First-principles data

Calculations on the reaction Si-H + CH3OH → Si-OCH3 + H2 of one molecule with one Si-H bond in amorphous hydrogenated silicon with 10 at.% hydrogen content (simulated as H₁₂Si₁₀₈) (one 1.5 Å target bond screened for a low TS, attacked Si coordinated by H (1.50 Å), Si (2.35 Å), Si (2.45 Å) and Si (2.49 Å), leaving H coordinated by 1 Si) with PBE0-D3(BJ) on r²SCAN+rVV10 geometries (remark: barely checked against measurements; a learned potential made the glass; other bonds change too; probably about 0.2 eV too low, to judge by coupled cluster on molecules) yield an activation barrier (from the molecule's lowest state beside the bond) of 1.71 eV.
With hybrid DFT (HSE06), we obtain for a •N≡Ga3 dangling bond with an added F, near the interface of Al₂O₃ on GaN(0001) (interface 2 (Al₂O₃ on N-polar GaN(000-1)), 1.3 Å into the GaN) (remark: one site in one model; the site was built around H, so may be tight; a lower structure may be missing; not checked against measurements) a binding energy (positive if bound) relative to interstitial F 5.1 Å into the GaN (Fermi level at the VBM of GaN) of 2.04 eV.